According to r²SCAN+rVV10, a stepped Ag(100) surface with a single Hf adatom at a close-packed step (remark: the adatom is metastable, as it's lower once it enters or rearranges the surface) has a nearest-neighbour distance to Ag at the foot of the step of 2.70 Å, a Bader charge at the step's foot of 1.27 e and an absolute value of the Hirshfeld magnetic moment at the step's foot of 0.00 Bohr magnetons.